DFT results

According to DFT (PBEsol), a neutral missing I atom (v_I) in Ca₂NI [R3̄m] (calculated in a cell of 28 atoms) has an average nearest-neighbor outward relaxation at the defect site of -0.023 Å and a largest displacement of a host atom of 0.059 Å.

According to DFT (PBEsol), a neutral missing Al atom (v_Al) (next to 3 As and 1 P) in ordered AlP₀.₂₅As₀.₇₅ [Amm2] (calculated in a cell of 32 atoms) has an average nearest-neighbor outward relaxation at the defect site of -0.158 Å and a largest displacement of a host atom of 0.293 Å.

At the DFT (PBEsol) level, neutral Sb on the As site (Sb_As) (next to 3 Al and 1 In) in ordered In₀.₈Al₀.₂As₀.₄Sb₀.₆ [Cm] (calculated in a cell of 30 atoms) shows an average nearest-neighbor outward relaxation at the defect site of 0.140 Å and a largest displacement of a host atom of 0.150 Å.

According to DFT (PBEsol), a neutral missing Zn atom (v_Zn) (site 2 of 2) in ordered Cd₀.₂₅Zn₀.₇₅O [Amm2] (calculated in a cell of 32 atoms) has an average nearest-neighbor outward relaxation at the defect site of 0.233 Å and a largest displacement of a host atom of 0.588 Å.

According to r2SCAN+rVV10, neutral W on the Te site (W_Te) (site 4 of 4) in ordered W₀.₇₅Mo₀.₂₅SeTe [Pm] (calculated in a cell of 24 atoms) has an average nearest-neighbor outward relaxation at the defect site of -0.022 Å and a largest displacement of a host atom of 0.411 Å.

According to r2SCAN meta-GGA, a neutral missing Pd atom (v_Pd) in intermetallic PdHf₂ [Fm3̄m] (calculated in a cell of 24 atoms) has an average nearest-neighbor outward relaxation at the defect site of -0.107 Å and a largest displacement of a host atom of 0.107 Å.

According to DFT (PBEsol), a neutral missing Zn atom (v_Zn) (site 1 of 3) in ordered Mg₀.₅Zn₀.₅Se [P3m1] (calculated in a cell of 36 atoms) has an average nearest-neighbor outward relaxation at the defect site of -0.087 Å and a largest displacement of a host atom of 0.289 Å.

According to DFT (PBE), a neutral missing Bi atom (v_Bi) in InGaAsBi [R3m] (calculated in a cell of 28 atoms) has an average nearest-neighbor outward relaxation at the defect site of -0.306 Å and a largest displacement of a host atom of 0.629 Å.

According to r2SCAN meta-GGA, a neutral missing Nb atom (v_Nb) (next to 3 C and 3 N) in Nb₂WCN₂ [P3m1] (calculated in a cell of 24 atoms) has an average nearest-neighbor outward relaxation at the defect site of 0.064 Å and a largest displacement of a host atom of 0.124 Å.

According to PBE+D3(BJ), a neutral missing Ga atom (v_Ga) (site 2 of 2) in ordered In₀.₅Ga₀.₅S₀.₇₅Se₀.₂₅ [P3m1] (calculated in a cell of 32 atoms) has an average nearest-neighbor outward relaxation at the defect site of -0.538 Å and a largest displacement of a host atom of 1.218 Å.

According to DFT (PBE), a neutral missing Ni atom (v_Ni) (8-fold site) in intermetallic Ni₃Al₄ [P1̄] (calculated in a cell of 35 atoms) has an average nearest-neighbor outward relaxation at the defect site of -0.027 Å and a largest displacement of a host atom of 0.115 Å.

According to DFT (PBEsol), a neutral N vacancy in Zr2CN [R-3m] (28-atom cell) has an average nearest-neighbor outward relaxation at the defect site of 0.070 Å and a largest displacement of a host atom of 0.073 Å.

At the DFT (PBE) level, a neutral N vacancy (site 3 of 4) in In3AlN4 [Pm] (32-atom cell) (remark: doubtful: the result may have an error that comes from the set-up or the analysis) shows an average nearest-neighbor outward relaxation at the defect site of 0.340 Å.

According to DFT (PBE), a neutral Si vacancy (next to 3 Co and 6 Ti) in TiCoSi [P31m] (27-atom cell) has an average nearest-neighbor outward relaxation at the defect site of -0.112 Å and a largest displacement of a host atom of 0.220 Å.

At the r2SCAN meta-GGA level, a neutral Co vacancy in CoSb3 [Im-3] (32-atom cell) shows an average nearest-neighbor outward relaxation at the defect site of -0.014 Å and a largest displacement of a host atom of 0.041 Å.

According to DFT (PBE), neutral B on the Al site (B_Al) in AlBAsSb [R3m] (calculated in a cell of 28 atoms) has an average nearest-neighbor outward relaxation at the defect site of -0.253 Å and a largest displacement of a host atom of 0.255 Å.

At the DFT (PBE) level, a neutral N vacancy in HfZr2CN2 [Immm] (30-atom cell) shows an average nearest-neighbor outward relaxation at the defect site of 0.070 Å and a largest displacement of a host atom of 0.082 Å.

According to r2SCAN meta-GGA, neutral Sn on the S site (Sn_S) (next to 3 Sn) in HfSn₃S₈ (hafnium tin sulfide) [R3̄m] (calculated in a cell of 24 atoms) has an average nearest-neighbor outward relaxation at the defect site of 0.024 Å and a largest displacement of a host atom of 0.471 Å.

According to DFT (PBE), neutral Co on the Ru site (Co_Ru) in intermetallic Ru₂CoNiAl₄ [R3̄m] (calculated in a cell of 32 atoms) has an average nearest-neighbor outward relaxation at the defect site of -0.029 Å and a largest displacement of a host atom of 0.036 Å.

According to r2SCAN meta-GGA, a neutral missing S atom (v_S) (site 5 of 6) in BeCd₃Zn₂S₆ (beryllium cadmium zinc sulfide) [P3m1] (calculated in a cell of 36 atoms) has an average nearest-neighbor outward relaxation at the defect site of -0.329 Å and a largest displacement of a host atom of 0.519 Å.

According to DFT (PBEsol), a neutral O vacancy (site 2 of 4) in SnSi3O8 [C2] (24-atom cell) has an average nearest-neighbor outward relaxation at the defect site of -0.323 Å and a largest displacement of a host atom of 0.742 Å.

According to r2SCAN meta-GGA, neutral Pt on the Si site (Pt_Si) in ordered PtPdGe₀.₅Si₀.₅ [Pmmm] (calculated in a cell of 24 atoms) has an average nearest-neighbor outward relaxation at the defect site of 0.137 Å and a largest displacement of a host atom of 0.365 Å.

At the PBE+D3(BJ) level, a neutral Te-on-S antisite (site 3 of 4) in HfSTe [P3m1] (36-atom cell) shows an average nearest-neighbor outward relaxation at the defect site of 0.131 Å and a largest displacement of a host atom of 0.158 Å.

At the DFT (PBEsol) level, a neutral O vacancy (next to 1 Cd and 3 In) in InGaCdO4 [R3m] (28-atom cell) shows an average nearest-neighbor outward relaxation at the defect site of -0.090 Å and a largest displacement of a host atom of 0.410 Å.